Calculated properties

1. tetragonal CaCrMnP2 in I-4m2: optB86b-vdW (remark: doubtful: it includes the strain energy of another functional's geometry) E_form -0.7 eV per atom
2. monoclinic Mo4STe9Zr in Cm: rVV10 E_form -0.3 eV per atom
3. tetragonal Ac2HfN2S2 in I4/mmm, +3% uniaxial deformation along [001]: MN15-L (remark: doubtful) harmonic average of the effective mass of holes over crystal directions 0.380 m0
4. rhombohedral F6RbU in R-3: GGA-PBEsol mass per unit volume 5.177 g/cm³, average nearest-neighbor distance ⟨dNN⟩ 2.183 Å, cell length a 7.784 Å, length of lattice vector c 8.023 Å, ⟨d⟩ from the Rb site to its 12 NNs 3.083 Å
5. B2 CdO, at 12 GPa: HSE computed band gap 0.0 eV [expt.: CdO (rock-salt, Fm-3m) at ambient pressure: band gap = 0.8 eV (298 K, indirect)]
6. tetragonal AlGaRh4Sc2 in P4/mmm: rev-vdW-DF2 volume per atom 15 Å³/atom
7. cubic Au2GdPb in Fm-3m: LDA+U net magnetic moment μ 1.8 μB per atom
8. Ba2Pd6GaAs in R-3m: r²SCAN E_form -0.7 eV per atom
9. monoclinic CaGa4Pd2Si2Sr in C2: PET-OMAD-S (machine-learned potential) E_form -0.6 eV per atom
10. tetragonal CuNi4Pt4 in I4/mmm, +3% isotropic strain within the (110) plane: GGA-PBEsol net magnetic moment μ 0.4 μB per atom
11. monoclinic BiO6Pb2Ta in C2/m, -1% isotropic strain within the (100) plane: MACE-MPA-0 (machine-learned potential) strain-induced change in total energy 2.142 meV per atom, mean in-plane stress (negative in compression) -2.250 GPa
12. orthorhombic perovskite MgO3Ti: evGW@r²SCAN strong optical absorption onset E_onset at 10 μm⁻¹ 5.218 eV, reflectivity R(λ = 589 nm) 13.46 %, real refractive index (589 nm) 2.159, extinction coefficient at 589 nm 0.000, real refractive index (193 nm) 2.925, extinction coefficient at 193 nm 1.428 [expt.: MgO3Ti (geikielite (hexagonal), R-3): refractive index = 2.19 (mean index)]